Simulation summary

ordered Ga$_{0.25}$Al$_{0.75}$P$_{0.25}$Sb$_{0.5}$As$_{0.25}$ [No. 6] was studied in r2SCAN, where its calculated density equals 4.116 g/cm3, its average nearest-neighbor distance equals 2.474 Å, its a-axis lattice constant equals 6.809 Å, its unit cell dimension b equals 4.134 Å, its cell length c equals 7.167 Å and its conventional unit-cell parameter β equals 90.06 deg.
Within rev-vdW-DF2, CoNiBr$_{4}$ [No. 12] is found to have an average interlayer spacing of 6.083 Å.
The (11-20) surface of In3NP2 [P3m1] (5.9 Å film) was studied in HSE06+D3(BJ), where its theoretical minimum direct band gap equals 1.588 eV.
A slab cut parallel to the (11$\bar{2}$0) plane of ZrWC$_{2}$ (film thickness ~9 Å, plane indexed on the ordered lattice, Mo replacing the outermost W atoms) was studied in r2SCAN, where its work function φ equals 3.67 eV.
A neutral O vacancy (next to 2 Cd and 4 Mg) in Mg6CdZnO8 [P4/mmm] (32-atom cell) was studied in PBEsol, where its average nearest-neighbor outward relaxation at the defect site equals -0.075 Å and its largest host-atom relaxation distance equals 0.608 Å.
PbSnSSe(11$\bar{2}$0) [No. 160] (8.4 Å thick film) was studied in GLLB-SC, where its theoretical minimum direct band gap equals 2.015 eV.
Within optB88-vdW, Ni$_{3}$P$_{2}$Cl$_{2}$(010) [No. 12] (6.3 Å thick film) is found to have a density of electronic states g(E) within roughly 0.2 eV on either side of the Fermi level of 0.453 states/eV per atom.
A sheet of WMoSSe3 [Pmn21] (4 layers) was studied in LDA (remark: doubtful), where its electron effective mass equals 0.79 m₀.
Within PBE, a Zn$_\text{Cu}$ center in copper [No. 225] (1/27 substitution) (remark: doubtful) is found to have a density of electronic states g(E) within roughly 0.4 eV on either side of the Fermi level of 0.278 states/eV per atom.
Within WC, a (0001) film of Rb3Bi (about 12 Å thick, with Na for the outermost Rb) is found to have an electron affinity (EA) of 3.01 eV.
Within RPBE, ordered InSe$_{0.75}$S$_{0.25}$ [No. 6] (remark: doubtful: it includes the strain energy of another functional's geometry) is found to have a ΔH$_{f}$ of -0.48 eV/atom.
A C$_\text{As}$ center (site 4 of 4) in Ga$_{5}$AlAs$_{6}$ [No. 146] (1/12 substitution) was studied in WC (remark: doubtful: it includes the strain energy of another functional's geometry), where its ΔE$_{sub}$ equals 2.37 eV.
Within PBE, a C$_\text{i}^{0}$ center in rock-salt hafnium nitride (Hf-rich environment, 32 atoms per supercell) (remark: doubtful) is found to have a formation energy E$_{f}$ of 4.17 eV.
Within PW91, the (10-10) surface of wurtzite ZnTe [P63mc] (7.5 Å film) (remark: doubtful: it includes the strain energy of another functional's geometry) is found to have a surface energy σ of 0.21 J/m2. Experiment gives ZnTe (F-43m) a surface energy of 0.56 J/m² ((110) face, fracture energy, fracture experiments).
The (110) surface of TiMoSi4 [F222] (8.0 Å film) was studied in LDA, where its density of electronic states g(E) within roughly 0.2 eV on either side of the Fermi level equals 0.517 states/eV per atom.
A V$_\text{Se}^{0}$ center (3-fold site) in Sb$_{2}$Se$_{2}$Te [No. 160] ((0001) biaxial strain ε = +3%, 35-atom cell, relative to the pure elements) was studied in PBE+D3(BJ) (remark: doubtful), where its formation energy E$_{f}$ equals 1.70 eV.